Computed values

## thermal ALD of CuAl2 on Al-terminated θ-CuAl2(001) from Cu(dmap)2, then Al(CH3)3, then H2, doses: 10 Pa for 2 s then 100 Pa for 10 s then 100 Pa for 10 s, with 5 s purges, dmap: 1-dimethylamino-2-propoxide
a mean-field microkinetic model on r2SCAN+rVV10//rev-vdW-DF2 (worse than guessing on published processes) results
remark: this model missed its lab check; the precursor already loosens a ligand as it lands; the model has no sink for the precursor's carbon, so any that stays limits growth; saturation is unsure, as dense layers rebuild the surface; the cycles deposit an excess of the co-reactant's metal, off the film's composition, with solid Al2O3 favoured; the co-reactant alone keeps depositing its own metal; may be a numerical spike
net Al growth per cycle at 400 °C: 68 atoms/nm²
net Cu growth per cycle at 400 °C: 0.61 atoms/nm²